DFT results

w-BN [P63mc, No. 186], -1.6% biaxial strain in the (11-20) plane by HSE06@PBE -> calculated band gap 6.5 eV; vs experimental value: unstrained BN (hexagonal, P63/mmc): band gap 6.5 eV (approximate)
trigonal AlBPSb [P3m1, No. 156], +2.4% uniaxial strain along [0001] by r2SCAN meta-GGA -> calculated band gap 0.8 eV
cubic Pb4TeS3 [Pm-3m, No. 221] by DFT (PBE) -> calculated band gap 0.2 eV
trigonal CaAlSiH [P3m1, No. 156], -3% biaxial strain in the (0001) plane by GW (G0W0@PBE) -> calculated band gap 0.9 eV